[TASK] V_O + NH complex near the a-HfO2/a-In2O3 interface, at a depth of 0.0 Å in amorphous HfO2 from interface 1 (remark: one site in one model; shallow levels aren't counted; the passivant doesn't stay bonded at the defect; the defect moves or rebonds away from this site; a nearby site is lower; a lower state of another sort isn't counted; includes a wider rearrangement of the stack; its depth differs with its charge): energetically favored charge state with the Fermi level at the top of the valence band of amorphous In2O3 = 5 e